HSE gives S on As's site next to a vacancy of Ga in zinc-blende GaAs (F-43m) (in its lowest form at each charge) a minimum eigenvalue of the elastic dipole tensor P(q = -2), electron chemical potential at the VBM (positive for a defect that expands the host) of -8.4 eV, a P2 (principal elastic dipole components ordered P1 ≤ P2 ≤ P3, positive = expansive), q = -2, EF = E_VBM of -8.4 eV and a largest principal value of the elastic dipole tensor in charge state -2 with the Fermi level at the VBM (positive for lattice expansion) of -6.0 eV. r²SCAN gives a scandium dopant on a silicon site adjacent to a boron dopant on a silicon site in 4H-CSi (P6₃mc) (charge-state-specific ground-state geometry) (remark: not checked against measurements) a minimum eigenvalue of the elastic dipole tensor P(q = -1), electron chemical potential at the VBM (positive for a defect that expands the host) of 0.5 eV, a P2 (principal elastic dipole components ordered P1 ≤ P2 ≤ P3, positive = expansive), q = -1, EF = E_VBM of 4.6 eV and a largest principal value of the elastic dipole tensor in charge state -1 with the Fermi level at the VBM (positive for lattice expansion) of 5.4 eV. DD-r²SCAN gives a hafnium dopant on a silicon site adjacent to a carbon dopant on a silicon site in β-N₄Si₃ (charge-state-specific ground-state geometry) (remark: not checked against measurements) a P_min (q = 0), lowest principal value of the elastic dipole tensor Pij (P > 0 for expansion) of -1.9 eV, an intermediate eigenvalue of the elastic dipole tensor in charge state 0 (positive for lattice expansion) of 0.4 eV and a P1 in the 0 charge state (elastic dipole principal values ordered P1 ≥ P2 ≥ P3, positive for dilatation of the crystal) of 25.7 eV. r²SCAN gives gallium in an interstitial position in rhombohedral AlLaO₃ (most stable configuration on the diffusion path) (remark: rough, as the host's stress is far from linear; a rival form or path lies close; not checked against measurements) a minimum eigenvalue of the elastic dipole tensor P(q = +3), electron chemical potential at the VBM (positive for a defect that expands the host) of 17.6 eV, a P2 (principal elastic dipole components ordered P1 ≤ P2 ≤ P3, positive = expansive), q = +3, EF = E_VBM of 19.3 eV and a largest principal value of the elastic dipole tensor in charge state +3 with the Fermi level at the VBM (positive for lattice expansion) of 41.7 eV. HSE gives Hf on Ga's site next to Zn on Ga's site in β-Ga2O3 (C2/m) (in its lowest form at each charge) (remark: the supercell may bias an open shell's anisotropy; not checked against measurements) a minimum eigenvalue of the elastic dipole tensor P(q = +1), electron chemical potential at the VBM (positive for a defect that expands the host) of 9.4 eV, a P2 (principal elastic dipole components ordered P1 ≤ P2 ≤ P3, positive = expansive), q = +1, EF = E_VBM of 14.8 eV and a largest principal value of the elastic dipole tensor in charge state +1 with the Fermi level at the VBM (positive for lattice expansion) of 15.2 eV. r²SCAN predicts that a missing tantalum atom adjacent to a niobium dopant on a tantalum site in cubic CTa (most stable configuration on the diffusion path) (remark: a rival form or path lies close; not checked against measurements) has an algebraically smallest eigenvalue of Pij, the elastic dipole tensor (positive if the crystal expands) of -4.6 eV, a P2, elastic dipole tensor eigenvalue with P1 ≤ P2 ≤ P3 (positive for expansion) of -4.0 eV and a maximum eigenvalue of the elastic dipole tensor Pij (positive = expansive) of -4.0 eV. r²SCAN predicts that a missing scandium atom adjacent to a gallium dopant on a scandium site in cubic O₃Sc₂ (most stable configuration on the diffusion path) (remark: a rival form or path lies close; not checked against measurements) has a minimum eigenvalue of the elastic dipole tensor P(q = -3), electron chemical potential at the VBM (positive for a defect that expands the host) of 3.9 eV, a P2 (principal elastic dipole components ordered P1 ≤ P2 ≤ P3, positive = expansive), q = -3, EF = E_VBM of 4.3 eV and a largest principal value of the elastic dipole tensor in charge state -3 with the Fermi level at the VBM (positive for lattice expansion) of 9.9 eV. HSE gives Ca on Al's site next to interstitial Cu in α-Al2O3 (R-3c) (in its lowest form at each charge) (remark: the supercell may bias an open shell's anisotropy; not checked against measurements) a minimum eigenvalue of the elastic dipole tensor P(q = +2), electron chemical potential at the VBM (positive for a defect that expands the host) of 30.2 eV, a P2 (principal elastic dipole components ordered P1 ≤ P2 ≤ P3, positive = expansive), q = +2, EF = E_VBM of 32.3 eV and a largest principal value of the elastic dipole tensor in charge state +2 with the Fermi level at the VBM (positive for lattice expansion) of 57.0 eV. DD-r²SCAN predicts that C on O's site next to Nb on Hf's site in monoclinic HfO2 (P21/c) (in its lowest form at each charge) (remark: the supercell may bias an open shell's anisotropy; not checked against measurements) has a minimum eigenvalue of the elastic dipole tensor P(q = -2), electron chemical potential at the VBM (positive for a defect that expands the host) of 3.6 eV, a P2 (principal elastic dipole components ordered P1 ≤ P2 ≤ P3, positive = expansive), q = -2, EF = E_VBM of 7.1 eV and a largest principal value of the elastic dipole tensor in charge state -2 with the Fermi level at the VBM (positive for lattice expansion) of 15.1 eV. r²SCAN gives a zirconium dopant on a silicon site adjacent to a boron dopant on a silicon site in low quartz (O₂Si) (charge-state-specific ground-state geometry) (remark: the supercell may bias an open shell's anisotropy; not checked against measurements) a P_min (q = 0), lowest principal value of the elastic dipole tensor Pij (P > 0 for expansion) of -4.3 eV, an intermediate eigenvalue of the elastic dipole tensor in charge state 0 (positive for lattice expansion) of 2.7 eV and a P1 in the 0 charge state (elastic dipole principal values ordered P1 ≥ P2 ≥ P3, positive for dilatation of the crystal) of 6.7 eV. DD-r²SCAN predicts that a sulfur substitutional adjacent to a sulfur substitutional in Si (charge-state-specific ground-state geometry) has a minimum eigenvalue of the elastic dipole tensor P(q = +2), electron chemical potential at the VBM (positive for a defect that expands the host) of -5.8 eV, a P2 (principal elastic dipole components ordered P1 ≤ P2 ≤ P3, positive = expansive), q = +2, EF = E_VBM of -5.8 eV and a largest principal value of the elastic dipole tensor in charge state +2 with the Fermi level at the VBM (positive for lattice expansion) of 13.7 eV. r²SCAN predicts that B on Al's site next to Sc on Al's site in wurtzite AlN (P63mc) (in its lowest form at each charge) (remark: not checked against measurements) has a P_min (q = 0), lowest principal value of the elastic dipole tensor Pij (P > 0 for expansion) of -6.9 eV, an intermediate eigenvalue of the elastic dipole tensor in charge state 0 (positive for lattice expansion) of -3.9 eV and a P1 in the 0 charge state (elastic dipole principal values ordered P1 ≥ P2 ≥ P3, positive for dilatation of the crystal) of -1.4 eV. DD-r²SCAN predicts that a missing oxygen atom adjacent to a lanthanum dopant on a hafnium site in ordered Hf₀.₅Zr₀.₅O₂ (Pc) (chemically ordered alloy, most stable configuration at every charge state) (remark: not checked against measurements) has a minimum eigenvalue of the elastic dipole tensor P(q = +1), electron chemical potential at the VBM (positive for a defect that expands the host) of 8.2 eV, a P2 (principal elastic dipole components ordered P1 ≤ P2 ≤ P3, positive = expansive), q = +1, EF = E_VBM of 13.2 eV and a largest principal value of the elastic dipole tensor in charge state +1 with the Fermi level at the VBM (positive for lattice expansion) of 14.9 eV. r²SCAN gives a missing aluminum atom adjacent to an oxygen dopant on an arsenic site in AlAs (charge-state-specific ground-state geometry) (remark: not checked against measurements) a minimum eigenvalue of the elastic dipole tensor P(q = -1), electron chemical potential at the VBM (positive for a defect that expands the host) of -22.3 eV, a P2 (principal elastic dipole components ordered P1 ≤ P2 ≤ P3, positive = expansive), q = -1, EF = E_VBM of -16.9 eV and a largest principal value of the elastic dipole tensor in charge state -1 with the Fermi level at the VBM (positive for lattice expansion) of -6.8 eV. HSE gives Li on Be's site next to interstitial H in wurtzite BeO (P63mc) (in its lowest form at each charge) (remark: not checked against measurements) a P_min (q = 0), lowest principal value of the elastic dipole tensor Pij (P > 0 for expansion) of 7.4 eV, an intermediate eigenvalue of the elastic dipole tensor in charge state 0 (positive for lattice expansion) of 11.0 eV and a P1 in the 0 charge state (elastic dipole principal values ordered P1 ≥ P2 ≥ P3, positive for dilatation of the crystal) of 11.2 eV. r²SCAN gives boron in an interstitial position in GaSb (most stable configuration on the diffusion path) (remark: a rival form or path lies close; not checked against measurements) a minimum eigenvalue of the elastic dipole tensor P(q = +1), electron chemical potential at the VBM (positive for a defect that expands the host) of -0.8 eV, a P2 (principal elastic dipole components ordered P1 ≤ P2 ≤ P3, positive = expansive), q = +1, EF = E_VBM of -0.8 eV and a largest principal value of the elastic dipole tensor in charge state +1 with the Fermi level at the VBM (positive for lattice expansion) of 15.7 eV. DD-r²SCAN gives a fluorine dopant on a tellurium site in CdTe (charge-state-specific ground-state geometry) (remark: not checked against measurements) a minimum eigenvalue of the elastic dipole tensor P(q = +1), electron chemical potential at the VBM (positive for a defect that expands the host) of -1.7 eV, a P2 (principal elastic dipole components ordered P1 ≤ P2 ≤ P3, positive = expansive), q = +1, EF = E_VBM of 2.4 eV and a largest principal value of the elastic dipole tensor in charge state +1 with the Fermi level at the VBM (positive for lattice expansion) of 3.1 eV. DD-r²SCAN predicts that a missing silicon atom adjacent to a titanium dopant on a hafnium site in hafnon (HfO₄Si) (charge-state-specific ground-state geometry) (remark: the supercell may bias an open shell's anisotropy; not checked against measurements) has a minimum eigenvalue of the elastic dipole tensor P(q = -3), electron chemical potential at the VBM (positive for a defect that expands the host) of 6.6 eV, a P2 (principal elastic dipole components ordered P1 ≤ P2 ≤ P3, positive = expansive), q = -3, EF = E_VBM of 6.9 eV and a largest principal value of the elastic dipole tensor in charge state -3 with the Fermi level at the VBM (positive for lattice expansion) of 18.1 eV. DD-r²SCAN gives a missing zirconium atom adjacent to a phosphorus dopant on a silicon site in zircon-type O₄SiZr (charge-state-specific ground-state geometry) (remark: not checked against measurements) a minimum eigenvalue of the elastic dipole tensor P(q = -1), electron chemical potential at the VBM (positive for a defect that expands the host) of -5.2 eV, a P2 (principal elastic dipole components ordered P1 ≤ P2 ≤ P3, positive = expansive), q = -1, EF = E_VBM of 6.8 eV and a largest principal value of the elastic dipole tensor in charge state -1 with the Fermi level at the VBM (positive for lattice expansion) of 11.9 eV. DD-r²SCAN predicts that a selenium dopant on an oxygen site in OZn (charge-state-specific ground-state geometry) (remark: not checked against measurements) has a minimum eigenvalue of the elastic dipole tensor P(q = +2), electron chemical potential at the VBM (positive for a defect that expands the host) of 13.5 eV, a P2 (principal elastic dipole components ordered P1 ≤ P2 ≤ P3, positive = expansive), q = +2, EF = E_VBM of 24.1 eV and a largest principal value of the elastic dipole tensor in charge state +2 with the Fermi level at the VBM (positive for lattice expansion) of 26.5 eV. r²SCAN predicts that a missing indium atom adjacent to a tellurium dopant on an arsenic site in CuAu-I ordered In₀.₅Ga₀.₅As (chemically ordered alloy, most stable configuration at every charge state) (remark: the spin is unsure; not checked against measurements) has a P_min (q = 0), lowest principal value of the elastic dipole tensor Pij (P > 0 for expansion) of -7.5 eV, an intermediate eigenvalue of the elastic dipole tensor in charge state 0 (positive for lattice expansion) of -6.4 eV and a P1 in the 0 charge state (elastic dipole principal values ordered P1 ≥ P2 ≥ P3, positive for dilatation of the crystal) of -1.0 eV. GGA-PBEsol gives a sulfur substitutional in bcc Ta (remark: this method missed its lab check) an algebraically smallest eigenvalue of Pij, the elastic dipole tensor (positive if the crystal expands) of -2.5 eV, a P2, elastic dipole tensor eigenvalue with P1 ≤ P2 ≤ P3 (positive for expansion) of -2.5 eV and a maximum eigenvalue of the elastic dipole tensor Pij (positive = expansive) of -1.5 eV. HSE gives a phosphorus antisite on the indium site adjacent to a beryllium dopant on an indium site in InP (charge-state-specific ground-state geometry) a minimum eigenvalue of the elastic dipole tensor P(q = -1), electron chemical potential at the VBM (positive for a defect that expands the host) of -20.8 eV, a P2 (principal elastic dipole components ordered P1 ≤ P2 ≤ P3, positive = expansive), q = -1, EF = E_VBM of -19.8 eV and a largest principal value of the elastic dipole tensor in charge state -1 with the Fermi level at the VBM (positive for lattice expansion) of -2.9 eV. DD-r²SCAN predicts that Zr on Y's site next to a vacancy of O in cubic Y2O3 (Ia-3) (in its lowest form at each charge) (remark: not checked against measurements) has a minimum eigenvalue of the elastic dipole tensor P(q = +1), electron chemical potential at the VBM (positive for a defect that expands the host) of -7.1 eV, a P2 (principal elastic dipole components ordered P1 ≤ P2 ≤ P3, positive = expansive), q = +1, EF = E_VBM of -5.6 eV and a largest principal value of the elastic dipole tensor in charge state +1 with the Fermi level at the VBM (positive for lattice expansion) of -3.8 eV. GGA-PBEsol predicts that a single vacancy adjacent to a palladium substitutional in Ni (most stable configuration on the diffusion path) (remark: a rival form or path lies close; the same calculation in RPBE missed its lab check) has an algebraically smallest eigenvalue of Pij, the elastic dipole tensor (positive if the crystal expands) of -0.5 eV, a P2, elastic dipole tensor eigenvalue with P1 ≤ P2 ≤ P3 (positive for expansion) of 1.7 eV and a maximum eigenvalue of the elastic dipole tensor Pij (positive = expansive) of 2.4 eV. DD-r²SCAN gives an arsenic substitutional adjacent to an arsenic substitutional in Ge (charge-state-specific ground-state geometry) (remark: the pair may not be bound) a minimum eigenvalue of the elastic dipole tensor P(q = +1), electron chemical potential at the VBM (positive for a defect that expands the host) of 0.7 eV, a P2 (principal elastic dipole components ordered P1 ≤ P2 ≤ P3, positive = expansive), q = +1, EF = E_VBM of 0.7 eV and a largest principal value of the elastic dipole tensor in charge state +1 with the Fermi level at the VBM (positive for lattice expansion) of 9.7 eV. r²SCAN gives Ge on C's site next to interstitial C in C (Fd-3m) (in its lowest form at each charge) a minimum eigenvalue of the elastic dipole tensor P(q = +1), electron chemical potential at the VBM (positive for a defect that expands the host) of 41.7 eV, a P2 (principal elastic dipole components ordered P1 ≤ P2 ≤ P3, positive = expansive), q = +1, EF = E_VBM of 52.0 eV and a largest principal value of the elastic dipole tensor in charge state +1 with the Fermi level at the VBM (positive for lattice expansion) of 88.0 eV. HSE predicts that a gallium dopant on a zirconium site adjacent to a carbon dopant on an oxygen site in monoclinic O₂Zr (charge-state-specific ground-state geometry) (remark: not checked against measurements) has a minimum eigenvalue of the elastic dipole tensor P(q = -3), electron chemical potential at the VBM (positive for a defect that expands the host) of 0.4 eV, a P2 (principal elastic dipole components ordered P1 ≤ P2 ≤ P3, positive = expansive), q = -3, EF = E_VBM of 5.8 eV and a largest principal value of the elastic dipole tensor in charge state -3 with the Fermi level at the VBM (positive for lattice expansion) of 21.6 eV. r²SCAN gives an antimony dopant on a tin site adjacent to a nitrogen dopant on an oxygen site in tetragonal rutile O₂Sn (charge-state-specific ground-state geometry) (remark: not checked against measurements) a P_min (q = 0), lowest principal value of the elastic dipole tensor Pij (P > 0 for expansion) of -0.9 eV, an intermediate eigenvalue of the elastic dipole tensor in charge state 0 (positive for lattice expansion) of -0.8 eV and a P1 in the 0 charge state (elastic dipole principal values ordered P1 ≥ P2 ≥ P3, positive for dilatation of the crystal) of 0.3 eV. r²SCAN gives an oxygen antisite on the nitrogen site adjacent to a nitrogen antisite on the oxygen site in orthorhombic N₂OSi₂ (Cmc2₁) (charge-state-specific ground-state geometry) (remark: not checked against measurements) a P_min (q = 0), lowest principal value of the elastic dipole tensor Pij (P > 0 for expansion) of -2.9 eV, an intermediate eigenvalue of the elastic dipole tensor in charge state 0 (positive for lattice expansion) of -2.5 eV and a P1 in the 0 charge state (elastic dipole principal values ordered P1 ≥ P2 ≥ P3, positive for dilatation of the crystal) of 6.0 eV. HSE gives a fluorine dopant on an oxygen site adjacent to an aluminum dopant on a germanium site in hexagonal GeO₂ (charge-state-specific ground-state geometry) (remark: not checked against measurements) a P_min (q = 0), lowest principal value of the elastic dipole tensor Pij (P > 0 for expansion) of -0.4 eV, an intermediate eigenvalue of the elastic dipole tensor in charge state 0 (positive for lattice expansion) of 0.7 eV and a P1 in the 0 charge state (elastic dipole principal values ordered P1 ≥ P2 ≥ P3, positive for dilatation of the crystal) of 3.1 eV. RPBE predicts that Co on Ta's site next to a vacancy of Ta in θ-TaN (P-6m2) (in the lowest form on its migration path) (remark: a rival form or path lies close; not checked against measurements) has an algebraically smallest eigenvalue of Pij, the elastic dipole tensor (positive if the crystal expands) of -30.0 eV, a P2, elastic dipole tensor eigenvalue with P1 ≤ P2 ≤ P3 (positive for expansion) of -6.6 eV and a maximum eigenvalue of the elastic dipole tensor Pij (positive = expansive) of -4.1 eV.